DFT results

With WC, we obtain for AgMnInTe3 (P1) (-1.5% biaxial strain in the (100) plane) a net spin moment of 0.00 μB per atom.

Calculations on CuAuCdGeS3Te (P1) (at 4 GPa) with MACE-MPA-0 (machine-learned potential) yield a volume per atom of 22.2 Å³ per atom.